Relaxed structures from a DFT study of interstitial O near the interface of amorphous Al2O3 on amorphous In3GaZn2O8

They can include metastable forms and reference structures, such as a clean host or a free molecule. Learned potentials proposed many of the starting structures, and made any amorphous part.

A periodic cell (Al52Ga10In30O159Zn20, charge +1, net moment 1 μB), relaxed in HSE06:
271
Lattice="11 0 0 0 11 0 0 0 26.1985" pbc="T T T"
O 0.784 10.245 0.012
In 8.377 3.536 0.216
O 7.343 9.293 0.35
In 2.534 3.44 0.478
Ga 5.37 4.949 0.54
O 5.46 6.896 0.519
Zn 3.54 0.333 0.713
Zn 6.812 0.108 0.821
O 9.457 5.215 0.902
O 5.888 3.088 1.012
In 3.416 7.426 1.04
O 1.252 7.727 1.086
In 9.148 8.967 1.262
O 3.703 5.063 1.368
In 0.389 5.843 1.415
Zn 10.977 2.393 1.567
O 9.094 2.376 1.714
O 3.267 9.689 1.675
O 3.289 1.968 1.944
Zn 1.308 9.774 1.889
O 1.023 3.909 2.289
O 6.775 5.39 2.322
O 5.818 0.095 2.477
O 0.811 0.802 2.563
O 8.821 10.542 2.572
In 5.352 2.115 2.745
Zn 8.781 5.628 2.671
O 9.173 7.52 2.669
O 3.735 7.311 3.059
O 5.999 5.92 3.21
Zn 3.983 5.102 3.338
Ga 10.311 0.062 3.524
Ga 2.312 1.507 3.488
In 4.212 9.408 3.549
Zn 8.841 2.685 3.567
O 0.514 6.467 3.581
O 0.243 9.424 3.615
O 7.128 1.949 3.96
O 4.769 3.503 4.136
O 9.42 4.462 4.088
Ga 10.205 7.729 4.202
In 7.225 10.714 4.211
O 3.424 0.27 4.326
In 0.632 4.377 4.33
Zn 2.263 7.084 4.319
O 6.088 8.95 4.261
O 10.006 1.462 4.617
O 2.65 5.243 4.823
O 1.763 2.559 4.899
In 6.564 7.105 5.03
O 8.616 7.132 5.245
O 2.955 8.646 5.262
Zn 1.233 9.508 5.371
In 6.294 2.906 5.622
O 8.825 10.153 5.618
O 6.876 5.025 5.783
O 10.92 8.098 5.921
Zn 4.308 0.511 6.046
O 6.327 0.498 6.019
In 8.987 4.964 6.159
In 3.081 3.902 6.265
O 0.138 4.859 6.295
In 9.157 1.036 6.51
Zn 1.166 1.579 6.549
O 5.128 6.926 6.464
O 4.498 2.413 6.597
O 8.099 2.929 6.762
O 1.151 10.649 6.88
In 8.997 8.443 6.984
Zn 0.406 6.558 7.125
In 3.839 8.287 7.197
Zn 5.84 5.4 7.417
O 10.591 2.069 7.48
O 4.301 10.312 7.629
O 2.121 2.805 7.771
O 9.436 6.392 7.75
O 1.795 7.758 7.915
O 7.181 8.72 7.968
In 6.438 10.747 8.016
O 4.144 4.68 8.143
Ga 0.952 9.47 8.245
O 8.37 0.529 8.421
In 4.005 2.517 8.712
O 10.2 9.115 8.794
O 5.949 1.7 8.93
In 7.775 2.754 8.87
O 6.834 4.779 8.991
In 0.363 2.982 9.133
Zn 8.644 5.568 9.321
O 4.356 8.068 9.291
O 9.436 3.806 9.737
Zn 2.268 7.529 9.877
In 6.543 8.145 9.881
O 1.83 9.645 9.859
In 3.974 10.121 9.902
O 3.266 1.066 10.011
In 4.794 5.181 10.118
In 9.232 0.095 10.247
O 6.098 10.181 10.181
O 10.872 1.278 10.331
O 1.801 3.745 10.403
O 8.483 7.206 10.425
Ga 10.14 8.043 10.364
Zn 1.513 0.417 10.692
O 4.604 3.234 10.738
O 0.518 6.915 10.664
Zn 5.947 1.651 10.944
O 7.95 1.682 10.909
O 3.195 6.311 11.087
O 5.984 6.517 11.147
O 9.834 9.515 11.527
Ga 2.964 2.771 11.574
In 9.194 2.986 11.897
In 1.41 5.313 11.857
O 3.719 9.552 12.038
Zn 7.833 6.426 12.17
O 2.084 1.316 12.329
In 4.468 7.502 12.303
O 10.833 4.005 12.433
O 7.925 4.556 12.605
O 5.331 1.226 12.707
O 6.219 8.556 12.722
O 2.887 4.101 12.848
Zn 5.515 10.343 12.828
O 10.008 1.417 13.304
Ga 9.915 8.975 13.314
O 8.687 7.594 13.515
Ga 0.824 1.452 13.614
O 0.617 8.393 13.744
In 2.449 9.469 13.672
O 0.897 5.673 14.022
O 3.394 7.548 14.016
Ga 5.902 2.058 14.21
Al 10.951 4.231 14.155
O 5.68 3.899 14.259
Al 7.525 4.227 14.291
Zn 3.846 4.479 14.367
O 7.708 2.427 14.463
In 7.123 8.518 14.597
O 1.318 10.963 14.582
O 6.372 10.469 14.686
O 0.918 2.892 14.75
O 9.424 9.95 14.828
O 9.43 4.516 15
Al 0.745 7.097 14.952
In 9.14 1.096 15.217
O 7.275 5.708 15.363
O 3.043 9.395 15.741
O 5.257 1.585 15.932
O 4.045 5.775 15.902
Al 8.973 5.972 15.94
O 10.2 7.266 15.861
Al 3.63 7.644 15.853
O 5.615 7.689 15.942
O 1.913 6.885 16.226
Al 6.16 0.082 16.296
O 3.003 3.53 16.282
Al 9.76 8.973 16.302
Al 1.795 10.535 16.276
Al 5.763 5.863 16.389
Al 1.207 2.648 16.505
O 8.073 8.492 16.617
O 10.373 2.079 16.701
Al 2.379 5.196 16.684
O 7.837 0.421 16.803
O 2.032 1.151 16.893
Al 4.54 2.882 16.946
O 0.266 9.738 16.962
O 0.639 4.315 17.071
O 5.734 4.194 17.232
Al 9.78 3.585 17.44
O 5.494 9.87 17.388
O 8.899 5.167 17.517
Al 6.527 8.295 17.472
O 3.848 7.782 17.838
O 8.045 2.899 17.855
O 6.631 6.426 17.953
Al 7.278 4.479 18.094
O 2.571 10.283 18.24
Al 4.072 9.435 18.317
Al 7.929 1.242 18.357
O 4.193 2.031 18.433
O 2.542 5.322 18.433
Al 2.531 1.15 18.712
Al 0.819 9.649 18.698
O 1.418 2.583 18.828
Al 2.686 6.992 18.893
Al 1.103 4.393 19.069
O 6.475 0.62 19.176
O 10.19 3.519 19.243
O 1.311 8.019 19.152
O 6.821 8.578 19.223
O 10.157 9.123 19.329
O 9.325 0.924 19.408
O 0.037 5.769 19.485
O 0.764 0.222 19.618
Al 10.894 1.876 19.58
Al 7.228 6.859 19.654
Al 5.057 1.552 19.924
O 7.509 4.77 19.853
Al 10.669 7.463 19.925
Al 9.437 5.08 20.009
O 8.925 6.844 20.043
O 4.527 9.41 20.114
Al 6.386 10.024 20.267
Al 9.514 10.402 20.306
O 3.358 0.908 20.404
O 3.442 6.83 20.472
O 1.867 4.337 20.85
O 5.943 6.443 20.819
O 5.908 2.866 20.883
O 7.981 10.212 21.069
Al 6.13 4.687 21.207
Al 4.817 7.807 21.21
O 0.455 1.943 21.314
O 5.569 0.386 21.398
Al 0.962 0.228 21.539
Al 2.969 5.532 21.544
Al 3.781 10.5 21.478
O 0.169 7.439 21.634
O 2.077 9.846 21.561
O 9.764 4.738 21.742
O 10.414 10.452 21.812
O 6.145 8.797 21.919
Al 1.433 3.145 22.064
O 4.414 4.641 22.092
Al 6.436 1.745 22.194
Al 1.723 8.172 22.366
O 3.652 8.265 22.548
Al 0.182 5.801 22.575
Al 7.565 9.465 22.599
O 8.133 2.103 22.683
O 7.176 4.76 22.716
Al 8.722 3.839 22.842
O 1.976 6.334 22.75
O 2.878 2.551 22.948
O 0.696 4.097 23.28
O 3.966 10.918 23.313
O 8.964 8.77 23.403
O 1.151 0.539 23.463
Al 4.241 3.544 23.465
Al 10.396 9.87 23.451
O 5.583 2.366 23.622
O 7.054 10.871 23.653
O 0.76 8.803 23.829
Al 2.767 1.052 23.868
Al 6.626 5.676 24.13
O 10.297 6.055 24.095
O 5.046 6.313 24.069
Al 8.348 1.097 24.189
Al 4.094 7.748 24.154
Al 5.385 10.621 24.323
O 9.844 0.231 24.512
O 9.284 3.635 24.493
Al 9.304 7.39 24.523
O 7.593 7.005 24.828
O 5.328 8.932 24.782
Al 10.98 4.147 24.869
Al 0.561 0.768 25.234
O 4.191 3.579 25.258
O 2.789 7.966 25.3
O 6.677 4.473 25.428
Al 5.753 2.451 25.489
O 2.447 1.269 25.565
O 7.49 1.7 25.603
Al 1.016 8.527 25.606
O 5.184 0.655 25.761
O 0.2 2.438 25.791
Al 6.449 8.006 25.795
O 10.142 8.177 25.844
O 1.203 4.88 25.93

A periodic cell (Al52Ga10In30O159Zn20, charge +1, net moment 1 μB), relaxed in HSE06:
271
Lattice="11 0 0 0 11 0 0 0 26.1985" pbc="T T T"
O 0.759 10.237 0.025
In 8.299 3.547 0.236
Ga 5.198 4.894 0.387
O 7.325 9.254 0.381
In 2.397 3.443 0.489
O 5.418 6.837 0.475
Zn 3.526 0.322 0.725
Zn 6.791 0.088 0.811
O 9.343 5.219 0.94
O 5.841 3.082 0.983
In 3.393 7.388 1.068
O 1.253 7.746 1.112
In 9.168 8.988 1.241
O 3.589 5.059 1.338
In 0.287 5.905 1.456
Zn 10.922 2.376 1.589
O 9.043 2.349 1.695
O 3.265 9.667 1.69
O 3.256 1.969 1.935
Zn 1.303 9.768 1.904
O 0.949 3.915 2.286
O 5.805 0.095 2.469
O 0.793 0.799 2.572
O 6.026 5.294 2.56
O 9.436 7.494 2.566
O 8.83 10.524 2.588
In 5.329 2.117 2.729
Zn 8.755 5.67 2.715
O 6.854 6.173 3.019
O 3.86 7.256 3.078
Zn 4.008 5.087 3.316
Ga 2.302 1.5 3.49
Zn 8.833 2.703 3.55
In 4.239 9.419 3.542
Ga 10.308 0.053 3.562
O 0.591 6.468 3.626
O 0.278 9.442 3.651
O 7.116 1.963 3.936
O 9.426 4.469 4.086
O 4.735 3.467 4.153
Ga 10.275 7.741 4.205
In 7.236 10.74 4.207
O 3.428 0.272 4.325
In 0.647 4.38 4.337
Zn 2.346 7.066 4.329
O 6.098 8.989 4.291
O 9.993 1.488 4.607
O 2.679 5.223 4.822
O 1.76 2.552 4.902
In 6.547 7.118 5.011
O 8.63 7.177 5.182
O 2.99 8.646 5.251
Zn 1.276 9.514 5.384
In 6.293 2.903 5.612
O 8.853 10.182 5.597
O 6.863 5.041 5.743
O 10.938 8.118 5.944
Zn 4.319 0.511 6.041
O 6.35 0.523 6.021
In 8.982 4.981 6.138
In 3.099 3.884 6.257
O 0.135 4.863 6.298
In 9.152 1.064 6.503
O 5.135 6.932 6.464
Zn 1.176 1.577 6.558
O 4.51 2.403 6.612
O 8.096 2.957 6.757
O 1.193 10.652 6.893
In 9.001 8.459 6.954
Zn 0.411 6.562 7.12
In 3.852 8.294 7.201
Zn 5.847 5.398 7.401
O 10.598 2.068 7.481
O 4.317 10.317 7.626
O 9.417 6.406 7.721
O 2.127 2.81 7.773
O 1.808 7.758 7.916
O 7.193 8.736 7.955
In 6.445 10.76 8.018
O 4.155 4.681 8.139
Ga 0.958 9.469 8.246
O 8.376 0.546 8.416
In 4.009 2.521 8.719
O 10.204 9.124 8.791
O 5.956 1.708 8.938
In 7.778 2.766 8.868
O 6.84 4.789 8.978
In 0.368 2.99 9.13
Zn 8.65 5.578 9.303
O 4.368 8.072 9.291
O 9.441 3.817 9.73
Zn 2.271 7.532 9.876
In 6.553 8.148 9.867
O 1.838 9.645 9.861
In 3.982 10.124 9.905
O 3.273 1.067 10.014
In 4.799 5.189 10.11
In 9.24 0.1 10.238
O 6.107 10.181 10.179
O 10.879 1.286 10.33
O 1.805 3.751 10.402
O 8.489 7.209 10.417
Ga 10.143 8.051 10.36
Zn 1.518 0.421 10.69
O 4.607 3.243 10.742
O 0.518 6.918 10.659
Zn 5.953 1.66 10.948
O 7.957 1.687 10.906
O 3.198 6.315 11.085
O 5.99 6.522 11.14
O 9.836 9.52 11.524
Ga 2.965 2.777 11.576
In 9.198 2.99 11.892
In 1.411 5.319 11.854
O 3.723 9.554 12.04
Zn 7.835 6.427 12.162
O 2.086 1.321 12.328
In 4.473 7.504 12.3
O 10.835 4.007 12.429
O 7.925 4.557 12.602
O 5.335 1.227 12.707
O 6.221 8.556 12.724
Zn 5.518 10.344 12.828
O 2.884 4.106 12.85
O 10.008 1.419 13.304
Ga 9.914 8.976 13.311
O 8.688 7.593 13.511
Ga 0.824 1.452 13.611
O 0.615 8.394 13.745
In 2.449 9.467 13.672
O 0.893 5.676 14.018
O 3.395 7.546 14.015
Ga 5.9 2.06 14.212
Al 10.95 4.232 14.151
O 5.678 3.9 14.257
Al 7.524 4.228 14.287
Zn 3.846 4.486 14.365
O 7.706 2.428 14.465
In 7.122 8.515 14.596
O 1.318 10.964 14.58
O 0.916 2.893 14.748
O 6.369 10.466 14.687
O 9.42 9.949 14.826
O 9.429 4.516 14.996
Al 0.741 7.097 14.952
In 9.136 1.094 15.214
O 7.273 5.708 15.361
O 3.036 9.391 15.743
O 5.253 1.582 15.931
O 4.041 5.772 15.904
Al 8.971 5.968 15.939
O 10.196 7.264 15.861
Al 3.626 7.64 15.852
O 5.611 7.687 15.942
O 1.909 6.88 16.226
Al 6.156 0.079 16.296
O 2.998 3.527 16.285
Al 9.755 8.972 16.3
Al 1.789 10.533 16.276
Al 5.761 5.861 16.387
Al 1.203 2.646 16.502
O 8.068 8.492 16.617
O 10.37 2.076 16.698
Al 2.375 5.192 16.688
O 7.833 0.417 16.802
O 2.027 1.148 16.894
Al 4.536 2.879 16.945
O 0.26 9.736 16.962
O 0.634 4.309 17.074
O 5.731 4.191 17.229
Al 9.776 3.58 17.439
O 5.487 9.867 17.389
O 8.895 5.161 17.515
Al 6.523 8.293 17.471
O 3.841 7.777 17.839
O 8.041 2.894 17.854
O 6.628 6.423 17.951
Al 7.274 4.474 18.09
O 2.564 10.28 18.243
Al 4.066 9.43 18.317
Al 7.924 1.237 18.357
O 4.189 2.028 18.433
O 2.533 5.317 18.438
Al 2.528 1.148 18.71
Al 0.811 9.644 18.699
O 1.412 2.577 18.834
Al 2.677 6.989 18.893
Al 1.092 4.387 19.07
O 6.47 0.614 19.175
O 10.184 3.513 19.242
O 1.3 8.013 19.151
O 6.815 8.573 19.223
O 10.148 9.117 19.331
O 9.318 0.92 19.41
O 0.025 5.763 19.486
O 0.753 0.214 19.622
Al 10.888 1.87 19.583
Al 7.219 6.854 19.654
O 7.5 4.764 19.849
Al 5.053 1.546 19.922
Al 10.658 7.458 19.926
Al 9.426 5.071 20.011
O 8.914 6.836 20.051
O 4.521 9.402 20.116
Al 6.38 10.018 20.268
Al 9.507 10.397 20.308
O 3.353 0.903 20.401
O 3.429 6.828 20.475
O 5.932 6.437 20.817
O 5.9 2.858 20.884
O 1.842 4.334 20.859
O 7.974 10.206 21.07
Al 6.12 4.678 21.199
Al 4.807 7.8 21.217
O 0.444 1.935 21.319
O 5.562 0.38 21.397
Al 0.952 0.219 21.538
Al 2.954 5.527 21.542
Al 3.773 10.495 21.471
O 0.16 7.432 21.636
O 2.071 9.838 21.56
O 9.757 4.716 21.74
O 10.404 10.445 21.817
O 6.139 8.79 21.924
Al 1.412 3.14 22.076
O 4.397 4.628 22.077
Al 6.415 1.741 22.202
Al 1.716 8.165 22.371
Al 0.171 5.791 22.565
O 3.643 8.25 22.558
Al 7.56 9.461 22.601
O 8.111 2.097 22.694
O 7.17 4.753 22.701
O 1.962 6.324 22.755
Al 8.712 3.828 22.852
O 2.858 2.544 22.956
O 0.682 4.094 23.295
O 3.96 10.9 23.303
O 8.961 8.777 23.412
O 1.138 0.525 23.464
Al 4.214 3.553 23.465
Al 10.4 9.879 23.463
O 5.544 2.36 23.626
O 7.043 10.861 23.66
O 0.759 8.798 23.834
Al 2.76 1.031 23.859
Al 6.613 5.666 24.111
O 10.255 6.03 24.076
O 5.019 6.277 24.052
Al 8.338 1.094 24.198
Al 4.079 7.724 24.165
Al 5.372 10.59 24.318
O 9.841 0.242 24.528
O 9.263 3.607 24.513
Al 9.289 7.384 24.513
O 7.576 6.992 24.816
O 5.322 8.903 24.786
Al 10.934 4.195 24.869
Al 0.571 0.768 25.247
O 4.141 3.613 25.265
O 2.78 7.948 25.315
O 6.632 4.441 25.384
Al 5.733 2.417 25.479
O 2.45 1.227 25.555
O 7.464 1.681 25.606
Al 1.016 8.518 25.615
O 5.166 0.628 25.753
O 0.261 2.458 25.818
Al 6.433 7.972 25.808
O 10.145 8.149 25.833
O 1.101 4.95 25.959

A periodic cell (Al52Ga10In30O159Zn20), relaxed in HSE06:
271
Lattice="11 0 0 0 11 0 0 0 26.1985" pbc="T T T"
O 0.316 10.07 0.198
O 7.492 9.413 0.283
In 8.156 3.559 0.414
O 5.446 7.092 0.506
In 2.481 3.686 0.608
Zn 6.878 0.201 0.771
Zn 3.57 0.335 0.754
Ga 5.503 5.185 0.768
O 5.884 3.128 1.042
O 9.187 5.195 1.063
In 3.413 7.464 1.086
O 1.281 7.727 1.125
In 9.366 9.099 1.088
O 3.703 5.21 1.33
In 0.097 6.009 1.412
Zn 10.997 2.403 1.625
O 9.124 2.287 1.693
O 3.256 9.682 1.741
O 3.269 2.021 1.906
Zn 1.317 9.723 1.95
O 0.984 3.98 2.261
O 5.858 0.123 2.431
O 9.597 7.55 2.438
O 0.844 0.807 2.578
O 6.189 5.222 2.553
O 8.879 10.5 2.608
In 5.344 2.127 2.755
Zn 8.628 5.819 2.818
O 6.82 6.472 2.893
O 3.921 7.29 3.111
Zn 4.191 5.17 3.365
Ga 2.346 1.527 3.479
Zn 8.88 2.751 3.533
Ga 10.336 0.086 3.555
O 0.625 6.511 3.647
In 4.281 9.444 3.563
O 0.318 9.477 3.688
O 7.159 1.998 3.921
O 9.459 4.519 4.067
O 4.708 3.455 4.198
Ga 10.31 7.788 4.168
In 7.292 10.765 4.173
O 3.516 0.335 4.307
In 0.689 4.448 4.316
Zn 2.381 7.093 4.318
O 6.104 9.075 4.395
O 10.023 1.518 4.609
O 2.738 5.256 4.811
O 1.778 2.579 4.883
In 6.554 7.112 4.891
O 8.664 7.224 5.102
O 3.011 8.681 5.26
Zn 1.292 9.531 5.414
In 6.338 2.92 5.608
O 8.889 10.206 5.605
O 6.897 5.05 5.713
Zn 4.394 0.522 6.035
O 6.432 0.575 6.029
O 10.95 8.145 5.952
In 9.014 4.996 6.111
In 3.158 3.859 6.189
O 0.165 4.877 6.294
O 5.208 6.966 6.433
In 9.162 1.089 6.496
Zn 1.194 1.604 6.542
O 4.562 2.401 6.632
O 8.134 2.99 6.767
In 9.006 8.471 6.917
O 1.241 10.68 6.914
Zn 0.44 6.583 7.09
In 3.903 8.301 7.181
Zn 5.888 5.426 7.37
O 10.623 2.066 7.487
O 4.37 10.325 7.617
O 9.42 6.426 7.689
O 2.157 2.842 7.751
O 1.838 7.773 7.912
O 7.244 8.772 7.989
In 6.483 10.782 8.023
O 4.199 4.701 8.12
Ga 0.98 9.479 8.247
O 8.404 0.582 8.425
In 4.029 2.544 8.711
O 10.228 9.144 8.803
In 7.801 2.786 8.871
O 5.98 1.726 8.954
O 6.866 4.81 8.967
In 0.393 3.008 9.116
Zn 8.675 5.597 9.279
O 4.402 8.075 9.279
O 9.466 3.838 9.736
Zn 2.289 7.534 9.864
In 6.579 8.163 9.878
O 1.863 9.655 9.864
In 4.003 10.131 9.89
O 3.295 1.077 9.998
In 4.822 5.209 10.081
In 9.272 0.113 10.234
O 6.12 10.194 10.197
O 10.903 1.308 10.34
O 1.808 3.772 10.408
O 8.513 7.21 10.423
Ga 10.161 8.066 10.36
Zn 1.547 0.44 10.682
O 4.616 3.265 10.741
O 0.535 6.932 10.669
O 7.979 1.697 10.916
Zn 5.969 1.673 10.952
O 3.212 6.32 11.074
O 6.012 6.524 11.141
O 9.843 9.528 11.534
Ga 2.978 2.806 11.575
In 9.224 2.992 11.895
In 1.413 5.333 11.869
O 3.733 9.549 12.034
Zn 7.851 6.421 12.164
O 2.106 1.344 12.324
In 4.486 7.498 12.295
O 10.843 4.013 12.463
O 7.959 4.56 12.641
O 5.348 1.229 12.707
O 6.23 8.556 12.726
Zn 5.522 10.343 12.814
O 2.89 4.128 12.857
O 10.027 1.416 13.314
Ga 9.912 8.975 13.317
O 8.687 7.592 13.52
Ga 0.846 1.454 13.615
In 2.457 9.447 13.664
O 0.612 8.391 13.754
O 0.881 5.681 14.03
O 3.404 7.529 14.008
Ga 5.902 2.041 14.227
Al 10.96 4.226 14.19
O 5.676 3.885 14.262
Al 7.511 4.212 14.307
Zn 3.842 4.471 14.387
O 7.708 2.417 14.476
In 7.118 8.518 14.604
O 1.343 10.956 14.568
O 6.348 10.462 14.693
O 0.939 2.885 14.759
O 9.408 9.94 14.833
Al 0.732 7.099 14.966
O 9.454 4.481 15.093
In 9.146 1.085 15.218
O 7.276 5.69 15.378
O 3.052 9.377 15.731
O 5.246 1.573 15.944
O 4.035 5.768 15.91
O 10.19 7.261 15.876
Al 3.626 7.628 15.854
O 5.609 7.675 15.944
Al 8.961 5.974 15.977
O 1.91 6.883 16.225
Al 6.143 0.065 16.309
O 3.003 3.529 16.294
Al 9.748 8.969 16.314
Al 1.813 10.524 16.269
Al 5.752 5.853 16.399
Al 1.221 2.644 16.523
O 8.061 8.473 16.625
O 10.383 2.063 16.695
Al 2.366 5.195 16.7
O 7.826 0.405 16.792
O 2.052 1.141 16.88
O 0.272 9.726 16.933
Al 4.529 2.869 16.964
O 0.637 4.325 17.035
O 5.718 4.184 17.229
Al 9.766 3.596 17.365
O 5.479 9.844 17.394
Al 6.515 8.273 17.488
O 8.88 5.179 17.56
O 8.03 2.9 17.807
O 3.832 7.749 17.862
O 6.602 6.412 17.962
Al 7.25 4.466 18.106
O 2.567 10.262 18.215
Al 7.897 1.248 18.337
Al 4.06 9.404 18.33
O 4.184 2.04 18.457
O 2.521 5.311 18.453
Al 2.524 1.14 18.707
Al 0.811 9.632 18.669
O 1.408 2.585 18.787
Al 2.674 6.973 18.943
O 6.446 0.625 19.148
Al 1.068 4.386 19.069
O 10.185 3.511 19.166
O 1.296 8.014 19.158
O 6.785 8.552 19.24
O 10.124 9.111 19.266
O 9.302 0.906 19.358
O 0.009 5.777 19.436
O 0.755 0.221 19.548
Al 10.861 1.867 19.515
Al 7.176 6.825 19.688
O 7.464 4.758 19.858
Al 9.403 5.061 19.925
Al 10.628 7.457 19.901
Al 5.049 1.558 19.961
O 8.887 6.828 20.024
O 4.489 9.377 20.124
Al 9.444 10.375 20.249
Al 6.336 10.011 20.27
O 3.316 0.899 20.391
O 3.389 6.798 20.543
O 1.785 4.332 20.894
O 5.887 6.407 20.855
O 5.89 2.842 20.956
O 7.93 10.229 21.044
O 0.401 1.916 21.257
Al 6.099 4.646 21.285
Al 4.782 7.784 21.285
Al 0.908 0.204 21.448
O 5.528 0.379 21.363
O 2.029 9.838 21.534
Al 3.745 10.494 21.457
O 9.799 4.652 21.609
Al 2.898 5.511 21.63
O 0.108 7.446 21.614
O 10.364 10.425 21.729
O 6.123 8.805 21.945
Al 1.317 3.114 22.074
O 4.314 4.57 22.174
Al 6.478 1.675 22.291
Al 1.651 8.168 22.38
Al 0.062 5.769 22.504
O 3.571 8.283 22.57
Al 7.508 9.591 22.629
O 8.13 2.299 22.69
O 7.149 4.862 22.779
O 1.837 6.311 22.792
O 2.704 2.418 22.983
Al 8.782 4.108 22.953
O 0.572 4.048 23.323
O 3.923 10.912 23.265
O 0.964 0.424 23.422
Al 10.394 10.013 23.423
O 6.963 0.078 23.533
Al 4.093 3.395 23.479
O 8.92 8.916 23.457
O 5.522 2.363 23.653
O 9.76 5.899 23.744
O 0.682 8.815 23.847
Al 2.6 0.862 23.854
O 4.938 6.42 24.016
Al 6.494 5.768 24.158
Al 4.073 7.884 24.196
Al 8.526 1.551 24.269
Al 5.355 10.76 24.298
Al 9.184 7.391 24.397
O 9.788 0.337 24.561
O 9.28 3.373 24.603
O 7.487 7.103 24.806
O 5.328 9.068 24.789
Al 0.007 3.839 24.954
Al 0.493 0.601 25.346
O 3.949 3.371 25.263
O 2.747 8.043 25.327
O 2.308 0.626 25.532
Al 5.622 2.504 25.527
O 6.52 4.577 25.472
O 7.414 1.778 25.635
Al 0.948 8.413 25.609
O 5.139 0.705 25.787
O 10.184 7.794 25.781
Al 6.474 8.171 25.808
O 0.419 2.325 25.855
O 0.943 4.933 25.957
